Computed values

r²SCAN+rVV10 gives C₂H₃O₇PU (P2₁/c, No. 14) a centroid of the U-projected phonon DOS of 143 1/cm, a centroid of the H-projected phonon DOS of 1642 1/cm, a centroid of the C-projected phonon DOS of 894 1/cm, a centroid of the P-projected phonon DOS of 612 1/cm and a centroid of the O-projected phonon DOS of 479 1/cm.
r²SCAN+rVV10 gives Gd₂GeI₂ (P3̄m1, No. 164) a DOS-weighted average phonon frequency ωav of 104 1/cm, a Debye temperature ΘD based on the mean phonon frequency ⟨ω⟩ of 200 K, a largest gap in the phonon spectrum of 0 1/cm, a phonon zero-point energy EZP of 19.4 meV atom⁻¹ and a cV(298 K) of 0.190 J/g·K.
r²SCAN gives spinel Co₂FeS₄ a DOS-weighted average phonon frequency ωav of 264 1/cm, a Debye temperature ΘD based on the mean phonon frequency ⟨ω⟩ of 506 K, a largest gap in the phonon spectrum of 0 1/cm, a phonon zero-point energy EZP of 49.1 meV atom⁻¹ and a cV(298 K) of 0.501 J/g·K.
r²SCAN predicts that Ba₂O(SO₄) (C2/m, No. 12) has a centroid of the Ba-projected phonon DOS of 101 1/cm, a centroid of the S-projected phonon DOS of 666 1/cm and a centroid of the O-projected phonon DOS of 443 1/cm.
r²SCAN gives KCrSnS₄ (Pm, No. 6) a centroid of the K-projected phonon DOS of 104 1/cm, a centroid of the Cr-projected phonon DOS of 229 1/cm, a centroid of the Sn-projected phonon DOS of 141 1/cm and a centroid of the S-projected phonon DOS of 247 1/cm.
r²SCAN gives BaCuTeO₆ (P312, No. 149) a centroid of the Ba-projected phonon DOS of 92 1/cm, a centroid of the Cu-projected phonon DOS of 287 1/cm, a centroid of the Te-projected phonon DOS of 234 1/cm and a centroid of the O-projected phonon DOS of 429 1/cm.
r²SCAN gives PtAs₂ (Pa3̄, No. 205) a centroid of the Pt-projected phonon DOS of 145 1/cm and a centroid of the As-projected phonon DOS of 217 1/cm.
r²SCAN gives BaSm₂O₄ (Pnma, No. 62) a centroid of the Ba-projected phonon DOS of 106 1/cm, a centroid of the Sm-projected phonon DOS of 140 1/cm and a centroid of the O-projected phonon DOS of 345 1/cm.
r²SCAN+rVV10 gives VOF₃ (P2₁/c, No. 14) a centroid of the V-projected phonon DOS of 385 1/cm, a centroid of the O-projected phonon DOS of 487 1/cm and a centroid of the F-projected phonon DOS of 333 1/cm.
r²SCAN predicts that CuScS2 (P3m1) has a centroid of the Cu-projected phonon DOS of 118 1/cm, a centroid of the Sc-projected phonon DOS of 200 1/cm and a centroid of the S-projected phonon DOS of 260 1/cm.
r²SCAN+rVV10 gives Cu2GaAlTe4 (I-42m) a centroid of the Cu-projected phonon DOS of 131 1/cm, a centroid of the Ga-projected phonon DOS of 160 1/cm, a centroid of the Al-projected phonon DOS of 277 1/cm and a centroid of the Te-projected phonon DOS of 119 1/cm.
r²SCAN predicts that SrCaLaSbO6 (Pc) has a centroid of the Sr-projected phonon DOS of 135 1/cm, a centroid of the Ca-projected phonon DOS of 262 1/cm, a centroid of the La-projected phonon DOS of 127 1/cm, a centroid of the Sb-projected phonon DOS of 244 1/cm and a centroid of the O-projected phonon DOS of 398 1/cm.
r²SCAN+rVV10 predicts that Ba₄SnTe₅ (I4, No. 79) has a centroid of the Ba-projected phonon DOS of 82 1/cm, a centroid of the Sn-projected phonon DOS of 66 1/cm and a centroid of the Te-projected phonon DOS of 81 1/cm.
r²SCAN predicts that Zn₂VN₃ (Cmc2₁, No. 36) has a centroid of the Zn-projected phonon DOS of 172 1/cm, a centroid of the V-projected phonon DOS of 366 1/cm and a centroid of the N-projected phonon DOS of 535 1/cm.
r²SCAN gives chalcopyrite AgAlSe₂ a centroid of the Ag-projected phonon DOS of 71 1/cm, a centroid of the Al-projected phonon DOS of 309 1/cm and a centroid of the Se-projected phonon DOS of 151 1/cm.
r²SCAN+U predicts that Zn₂Fe₃CrO₈ (R3̄m, No. 166) has a centroid of the Zn-projected phonon DOS of 186 1/cm, a centroid of the Fe-projected phonon DOS of 250 1/cm, a centroid of the Cr-projected phonon DOS of 308 1/cm and a centroid of the O-projected phonon DOS of 456 1/cm.